Calculated properties

| crystal | space group | case | theory | result |
|---|---|---|---|---|
| MgNi₃S₄ | P4̄3m, No. 215 | +4.5% shear strain between [001] and [110] | r2SCAN meta-GGA | DOS near E_F (about ±0.2 eV) 0.796 states/eV per atom; E_strained − E_unstrained 2.592 meV atom⁻¹; tangential stress 1.076 GPa |
| TlInZnSiTe₄ | I222, No. 23 | +1.5% uniaxial strain along [100], other dimensions held | SevenNet-l3i5 (machine-learned potential) | E_strained − E_unstrained 1.238 meV atom⁻¹; uniaxial stress (+ tensile, − compressive) 0.819 GPa |
| YAu₄Ag₂ | I4/mmm, No. 139 | - | PET-MAD-S 1.6 (machine-learned potential) | elastic tensor component C44 15.51 GPa; ν_VRH 0.392; longitudinal wave speed c_L in a polycrystal 3.277 km/s; polycrystalline shear wave velocity 1.379 km/s; Debye temperature from elastic constants 172.6 K |
| Ga2AlP3 | I-4m2 | - | DFT (PBEsol) | computed E_g^dir 1.667 eV |
| CsTl₂InCl₆ | R3, No. 146 | - | DFT (PBEsol) | E_f -1.29 eV atom⁻¹ |
| Ca₄P₂ClBr | P2/m, No. 10 | - | PET-OMAD-S+D3(BJ) (machine-learned potential) | Hill shear modulus 26.90 GPa; Young's modulus E in the Hill approximation 66.26 GPa; ν_VRH 0.232; longitudinal wave speed c_L in a polycrystal 5.141 km/s; polycrystalline shear wave velocity 3.038 km/s; Debye temperature from elastic constants 347.2 K |
| TiPb | Cmcm, No. 63 | - | r²SCAN+SOC | mean atomic volume 21.8 Å3/atom |
| In4Al3As2Bi5 | R3m | - | DFT (PBEsol) | bulk modulus B 43 GPa |